Simulation summary

In2AlP3 (space group Cc)
functional: r2SCAN+rVV10
shear modulus μ: 39 GPa
Young's modulus of elasticity: 100 GPa

PrGaO3 (space group Pnma)
functional: r2SCAN+rVV10
shear modulus μ: 92 GPa
Young's modulus of elasticity: 237 GPa

CaYBiSe$_4$ (space group P2/m)
functional: r2SCAN+rVV10
shear modulus μ: 29 GPa
Young's modulus of elasticity: 72 GPa

Y$_2$Rh$_2$Ga (space group Immm)
functional: DFT (r2SCAN)
shear modulus μ: 34 GPa
Young's modulus of elasticity: 93 GPa

Hf$_5$Zr$_2$N$_2$ (space group C2/m)
functional: DFT (r2SCAN)
shear modulus μ: 61 GPa
Young's modulus of elasticity: 159 GPa

In$_3$AlO$_6$ (space group R-3)
functional: DFT (r2SCAN)
shear modulus μ: 78 GPa
Young's modulus of elasticity: 205 GPa

MgTi3N4 (space group Pm-3m)
functional: DFT (r2SCAN)
shear modulus μ: 207 GPa
Young's modulus of elasticity: 495 GPa

Y$_6$Co$_2$Ga (space group Immm)
functional: DFT (r2SCAN)
shear modulus μ: 29 GPa
Young's modulus of elasticity: 74 GPa

Ti$_5$Sn$_2$N$_3$ (space group R-3m)
functional: DFT (r2SCAN)
shear modulus μ: 87 GPa
Young's modulus of elasticity: 223 GPa

C$_6$H$_8$N$_4$ (space group Pna2$_1$)
functional: DFT (r2SCAN)
shear modulus μ: 6 GPa
Young's modulus of elasticity: 17 GPa

CsCl-type nickel beryllide
functional: DFT (r2SCAN)
shear modulus μ: 70 GPa
Young's modulus of elasticity: 188 GPa
experiment: Young's modulus 186 GPa (B2)

Y$_{12}$Cu$_5$Bi (space group Immm)
functional: DFT (r2SCAN)
shear modulus μ: 23 GPa
Young's modulus of elasticity: 60 GPa